DFT results

We ran r²SCAN+U on Ba2MnNbO6 [#139] and found that its barium electric field gradient (V_zz) is 1.19 ×10²¹ V/m², its η_Q(Ba) is 0.00, its magnitude of the Ba quadrupole coupling constant is 6.78 MHz, its highest zero-field quadrupole resonance frequency of the Ba nuclei is 3.39 MHz, its manganese electric field gradient (V_zz) is -1.80 ×10²¹ V/m² and its η_Q(Mn) is 0.01. We ran DFT-r2SCAN on Zr2C [R-3m] and found that its interband ε_2 at 3 eV is 8.7 and its interband ε_2 at 5 eV is 8.8. We ran r²SCAN shifted to the HSE06 gap+SOC on Cs4TlBr5 [I4] and found that its long-wavelength refractive index is 1.72, its ion-clamped dielectric constant is 2.97, its refractive index n (λ = 589 nm) is 1.77, its double refraction at long wavelengths is 0.000, its 589 nm birefringence is 0.003 and its Abbe no. is 24. When Mg3Rh3Si8 [#216] is calculated with DFT-r2SCAN, the number of electrons in occupied 4d states per Rh atom is 8.5, the normalized first moment of the occupied Rh 4d projected density of states about E_F is -3.40 eV, the number of electrons in occupied 3p states per Si atom is 2.9 and the normalized first moment of the occupied Si 3p projected density of states about E_F is -3.85 eV.